Calculated properties

(0001)-oriented AlN with three-quarters of a monolayer of fluorine atoms, referenced to the topmost aluminum layer, surface Al atom (bonded to 3 N and F; 1.8 Å below the adsorbate-free surface's top heavy atom) beside intact adsorbed HfCl4, surface coverage 1.00 nm⁻² | r²SCAN+rVV10 (remark: the slab has an unscreened polarization field; a bond of the surface opens) | d_min(Al–N) 1.86 Å | longest Al–N bond length 1.91 Å | bonded Al–F distance 1.92 Å